Calculated properties

COOH* dissociation to CO₂* + H* at the (101̄5) surface of ruthenium | r²SCAN+rVV10//rev-vdW-DF2 (remark: not checked against measurements) | reaction energy at infinite separation of the adsorbed species: -0.78 eV
ordered GeSe₀.₇₅S₀.₂₅ in P1̄, Cu_Ge, ordered alloy, 2i site coordinated by 1 S and 2 Se, mean distance 2.53 Å | r²SCAN+rVV10 | closest copper–sulfur distance, charge state 0: 2.20 Å | Cu off-site displacement, q = 0: 0.85 Å | closest copper–sulfur distance, charge state -1: 2.21 Å | Cu off-site displacement, q = -1: 0.99 Å | closest copper–sulfur distance, charge state -3: 2.38 Å | Cu off-site displacement, q = -3: 0.12 Å
interstitial O in amorphous In-Ga-O with an In/Ga atomic ratio of 1/1, site whose q = 0 relaxed structure is a peroxide, cation distances 2.00 Å (Ga) and 2.16 Å (In) for one O, 2.22, 2.34 and 2.53 Å (all In) for the other | r2SCAN (remark: a learned potential made the glass; not checked against measurements, and a related check on crystals missed; a single hole may be bound too weakly; one site in one model) | effective correlation energy U_eff: -0.73 eV
Si(110) at 1 ML H coverage (one H on every top-layer Si), BCl3 adsorbed, A = 1.25 nm² per cell | transition-state theory on ωB97M-V//r²SCAN+rVV10 (remark: not checked against measurements) | base-10 logarithm of the rate constant for desorption of the intact molecule in s⁻¹ at 150 °C: 12.6